DFT results

At the DFT-PBEsol level, AuCuK2I6 (I4/mmm) shows a me* of 0.23 m₀.
At the DFT-r2SCAN level, AgPt4Sr2Sb3 (P-4m2) (under uniaxial strain of -3% in the [001] direction) shows an a-axis length of 4.724 angstrom, a unit-cell parameter c of 10.18 angstrom, a crystallographic density Dx of 10.45 g/cm^3, a mean nearest-neighbour (NN) spacing of 2.789 angstrom, a shortest center-to-vertex distance in the Pt coordination polyhedron of 2.563 angstrom and a largest Pt–ligand distance in the first coordination shell of 2.681 angstrom.
According to SevenNet-0 (machine-learned potential), Al2PtRh2IrMn2 (P-4m2) has an elastic tensor component C44 of 50.83 GPa, a Poisson's ratio (Voigt–Reuss–Hill average) of 0.453, a longitudinal acoustic velocity (polycrystalline average) of 4.584 km/s, a speed of sound (shear waves, polycrystal) of 1.345 km/s and an elastic-constant Debye temperature TD of 188.8 K.
According to r2SCAN+rVV10, C6H10Cl4N4Sn (P-1) has a theoretical minimum direct energy gap of 1.805 eV.
According to MACE-MPA-0 (machine-learned potential), RuK2O2F4 (C2/m) has an arithmetic mean of the Voigt and Reuss shear moduli of 14.43 GPa, a Hill-averaged Young's modulus of 36.10 GPa, a Poisson's ratio (Voigt–Reuss–Hill average) of 0.251, a longitudinal acoustic velocity (polycrystalline average) of 3.649 km/s, a speed of sound (shear waves, polycrystal) of 2.104 km/s and an elastic-constant Debye temperature TD of 274.5 K.
According to LAK, fluorite-type Al2Pt (Fm-3m) (under uniaxial strain of -1% in the [111] direction) has a DOS near EF (about ±0.2 eV) of 0.375 states/eV per atom, a mean Fermi velocity ⟨vF⟩ of 10.42 10⁵ m/s, an E(ε) − E(0) of 0.867 meV per atom and a σ (uniaxial, tension positive) of -1.518 GPa.
At the MVS level, AuHf4GeC2 (P-6m2) (-1.5% (0001) biaxial strain) shows a DOS near EF (about ±0.2 eV) of 0.426 states/eV per atom.
According to MACE-MPA-0+D3(BJ) (machine-learned potential), MgGa2HfO6 (R3) (+3% uniaxial strain along [0001]) has an E(ε) − E(0) of 6.184 meV per atom and a σ (uniaxial, tension positive) of 6.299 GPa.
At the rVV10 level, Zr3NbSe5Te3 (P3m1) shows an E_form of -0.90 eV per atom.
According to MACE-MPA-0 (machine-learned potential), Al2Ga4InSb7 (R3m) has a cell volume per atom of 30.7 Å3/atom.
At the DFT-PBEsol level, Au3Pt4Cr (I4/mmm) shows a net magnetization of 0.38 μB per atom.
According to DFT-r2SCAN, Ag2Zn2Pt (Cm) has a DOS near EF (about ±0.2 eV) of 0.229 states/eV per atom.